Simulation summary

DFT-r2SCAN predicts that tetragonal Ag3BeTe4 (space group I-42m) has an atomic volume of 29 Å³/atom.
DFT-r2SCAN gives CaZn2 (space group P63/mmc) a modulus of rigidity (G) of 35 GPa and a Young modulus of 87 GPa.
DFT-r2SCAN gives monoclinic Mn2Ge3O8 (space group C2/m) an atomic volume of 11 Å³/atom.
PET-MAD scaled to r2SCAN, in a cluster expansion on structures that the potential relaxed and DFT didn't gives rhombohedral CuGeAsS (space group R3m) (pair: As Ge) (remark: or higher) a disordering temperature T_dis (DFT-scaled MLIP-CE) of 4000 K and an onset temperature of the fully disordered phase (DFT-scaled ML-potential cluster expansion) of 4000 K.
G₀W₀@r2SCAN gives trigonal Sn2As2Te5 (space group P-3m1) a bandgap calculated with G0W0 of 0.33 eV.
DFT-r2SCAN predicts that Ba4LuAu7F32 (space group P1) has an atomic volume of 17 Å³/atom.
DFT-r2SCAN predicts that monoclinic BaYCl5 (space group C2/c) has a stabilization energy due to electron self-trapping of 0.45 eV and a depth of the electron polaron state below the conduction band minimum of 1.19 eV.
r2SCAN+rVV10 predicts that rhombohedral InGa4Sb5 (space group R3m) has a net magnetization of 0.0 μB per atom.